Calculated properties

Calculations on tetragonal Sr-Ca-Ga compound SrCa2Ga3 (P4/mmm, tetragonal) with r2SCAN (remark: doubtful) yield an average DOS within approximately ±0.2 eV of the Fermi level of 0.524 states/eV per atom.
Calculations on cubic Mg-Ta-Cu compound MgTaCu2 (Fm-3m, cubic) with r2SCAN+rVV10 yield an average DOS within approximately ±0.2 eV of the Fermi level of 0.456 states/eV per atom and a Fermi-surface average of vF of 5.147 10⁵ m/s.
With PBEsol, we obtain for tetragonal lanthanum iron carbide (LaFe2C2) (I4/mmm, tetragonal) ((001) plane strained biaxially by +1.5%) an average DOS within approximately ±0.2 eV of the Fermi level of 0.664 states/eV per atom, a strain energy of 4.189 meV per atom and a mean in-plane stress σ∥ (positive = tensile) of 3.817 GPa.
Calculations on rhombohedral titanium tantalum carbide (TiTaC2) (R3m, rhombohedral) with r2SCAN+rVV10 yield an average DOS within approximately ±0.2 eV of the Fermi level of 0.438 states/eV per atom and a Fermi-surface average of vF of 3.596 10⁵ m/s.
With r2SCAN+rVV10+SOC, we obtain for SnGe7 (I-42m) an average DOS within approximately ±0.2 eV of the Fermi level of 0.010 states/eV per atom.
Calculations on tetragonal lanthanum nickel ruthenium silicide (LaNiRuSi2) (I-4m2, tetragonal) (at the lattice parameters of LaNiRuGe2) with PBEsol yield an average DOS within approximately ±0.2 eV of the Fermi level of 0.585 states/eV per atom, a direction-averaged Drude plasma frequency of 3.948 eV, an ab-plane unscreened plasma frequency of 3.337 eV, a Drude plasma energy ħω_p along the c axis of 4.950 eV, an orientation-averaged ρλ product of 15.16 10⁻¹⁶ Ω m² and a basal-plane ρλ of 19.97 10⁻¹⁶ Ω m².
Calculations on tetragonal scandium hafnium zinc nitride (Sc2HfZnN) (P4/mmm, tetragonal) (at the lattice parameters of Sc2TiZnN) with N12 yield an average DOS within approximately ±0.2 eV of the Fermi level of 0.385 states/eV per atom.
With HSE06, we obtain for tetragonal Ti-Cu-Ni-Al compound Ti2CuNi3Al2 (P-4m2, tetragonal) an average DOS within approximately ±0.2 eV of the Fermi level of 0.472 states/eV per atom.
With WC, we obtain for TiV (P21/m) an average DOS within approximately ±0.2 eV of the Fermi level of 1.643 states/eV per atom, a Fermi-surface average of vF of 2.208 10⁵ m/s, a direction-averaged Drude plasma frequency of 4.638 eV and an orientation-averaged ρλ product of 6.702 10⁻¹⁶ Ω m².
With HSE06, we obtain for orthorhombic NiAsTe (Pmn2_1, orthorhombic) an average DOS within approximately ±0.2 eV of the Fermi level of 0.425 states/eV per atom, a GH of 45.79 GPa, a Young's modulus (Voigt–Reuss–Hill average) of 119.4 GPa, a ν_VRH of 0.303, a vL (polycrystal) of 4.631 km/s and a vt (polycrystal) of 2.461 km/s.
Calculations on trigonal Pt3SeS3Te2 (P3m1, trigonal) (+2.4% biaxial (0001) strain at constant perpendicular cell length) with LDA yield an average DOS within approximately ±0.2 eV of the Fermi level of 0.399 states/eV per atom.
Calculations on cubic gold copper antimonide (AuCuSb) (F-43m, cubic) (at the lattice parameters of AuSnSb) with r2SCAN yield an average DOS within approximately ±0.2 eV of the Fermi level of 0.433 states/eV per atom and a Fermi-surface average of vF of 7.768 10⁵ m/s.
With PBEsol, we obtain for Ba2Hg3Ga (Pmm2) (on the lattice of Ba2Ag3Ga) (remark: doubtful) an average DOS within approximately ±0.2 eV of the Fermi level of 0.744 states/eV per atom.
Calculations on Pt2Mo-type VNi2 (Immm, orthorhombic) (-2.4% biaxial (001) strain at constant perpendicular cell length) with optB88-vdW yield an average DOS within approximately ±0.2 eV of the Fermi level of 0.800 states/eV per atom and a Fermi-surface average of vF of 3.715 10⁵ m/s.
Calculations on fcc palladium ((111) plane strained biaxially by -1.5%) with HSE06 yield an average DOS within approximately ±0.2 eV of the Fermi level of 1.436 states/eV per atom and a Fermi-surface average of vF of 3.946 10⁵ m/s.
With r2SCAN, we obtain for AlGeSi6 (R3) (on the lattice of SnGeSi6) an average DOS within approximately ±0.2 eV of the Fermi level of 0.267 states/eV per atom.
Calculations on trigonal gold arsenide (AuAs) (P-3m1, trigonal) with rev-vdW-DF2 yield an average DOS within approximately ±0.2 eV of the Fermi level of 0.391 states/eV per atom.
With HISS+SOC, we obtain for Lu2Rh2Sb (Immm) an average DOS within approximately ±0.2 eV of the Fermi level of 0.254 states/eV per atom.
With PBEsol, we obtain for Ti2MoSn (Cmcm) an average DOS within approximately ±0.2 eV of the Fermi level of 0.459 states/eV per atom, a GH of 72.59 GPa, a Young's modulus (Voigt–Reuss–Hill average) of 188.2 GPa, a ν_VRH of 0.296, a vL (polycrystal) of 5.707 km/s and a vt (polycrystal) of 3.069 km/s.
Calculations on rhombohedral Ga2PSb (R3m, rhombohedral) with MS-PBEl yield an average DOS within approximately ±0.2 eV of the Fermi level of 0.024 states/eV per atom.
With OFR2, we obtain for tetragonal Zr-Ag-Al compound Zr2AgAl (P4/mmm, tetragonal) an average DOS within approximately ±0.2 eV of the Fermi level of 0.839 states/eV per atom and a Fermi-surface average of vF of 3.677 10⁵ m/s.
With OFR2, we obtain for AlB2-type scandium diboride (+1.5% uniaxial deformation along [0001]) an average DOS within approximately ±0.2 eV of the Fermi level of 0.308 states/eV per atom, a Fermi-surface average of vF of 6.024 10⁵ m/s, a strain energy of 2.468 meV per atom and a uniaxial normal stress (compression negative) of 5.420 GPa.
Calculations on trigonal MgHg2SSe2 (P3m1, trigonal) with TASK yield an average DOS within approximately ±0.2 eV of the Fermi level of 0.286 states/eV per atom.
With HSE06, we obtain for LaPd2Al (R-3m) an average DOS within approximately ±0.2 eV of the Fermi level of 0.446 states/eV per atom and a Fermi-surface average of vF of 6.395 10⁵ m/s.
Calculations on Sr2AgZn (Fm-3m) with HSE06 yield an average DOS within approximately ±0.2 eV of the Fermi level of 0.757 states/eV per atom and a Fermi-surface average of vF of 5.806 10⁵ m/s.
With LAK, we obtain for cubic Pd-Cd compound PdCd (Pm-3m, cubic) an average DOS within approximately ±0.2 eV of the Fermi level of 0.406 states/eV per atom.
With PBEsol+SOC, we obtain for orthorhombic zirconium titanium nitride (ZrTi3N4) (Pmmm, orthorhombic) an average DOS within approximately ±0.2 eV of the Fermi level of 0.397 states/eV per atom.
Calculations on trigonal Nb-Ru-Mo compound Nb4Ru3Mo2 (P-3m1, trigonal) with LDA (remark: doubtful: the average over energy may be far from the value at the Fermi level itself, and can even change the other way) yield an average DOS within approximately ±0.2 eV of the Fermi level of 0.990 states/eV per atom.
Calculations on triclinic Ta-Mn-Mo compound Ta8MnMo (P-1, triclinic) (pressure: 2.5 GPa) with PBEsol yield an average DOS within approximately ±0.2 eV of the Fermi level of 0.906 states/eV per atom.
With r2SCAN+SOC, we obtain for LaMoN2 (P4/mmm) an average DOS within approximately ±0.2 eV of the Fermi level of 0.318 states/eV per atom and a Fermi-surface average of vF of 6.878 10⁵ m/s.
With r2SCAN, we obtain for orthorhombic Ta-Ga compound TaGa (Cmcm, orthorhombic) an average DOS within approximately ±0.2 eV of the Fermi level of 0.213 states/eV per atom and a Fermi-surface average of vF of 5.210 10⁵ m/s.
With GW (G0W0@PBE), we obtain for rock-salt VC (Fm-3m) (+2.25% shear strain between [110] and [001]) an average DOS within approximately ±0.2 eV of the Fermi level of 0.474 states/eV per atom and a Fermi-surface average of vF of 5.563 10⁵ m/s.